Compound, Case, Functional, Remark, Asymptotic reaction energy (separated reactants to separated products) [eV]
AsGaIn≡As• centre near the interface of Al2O3 on As-terminated In0.5Ga0.5As(001), "1.4 Å into the In0.5Ga0.5As from interface 2, the lower As-terminated (001) face of In0.5Ga0.5As against Al2O3, total charge 0, reaction: As• + HF → As-F + H", DFT-HSE06, one path at one site in one model; the dangling bond's spin starts on another atom; not checked against measurements, 2.02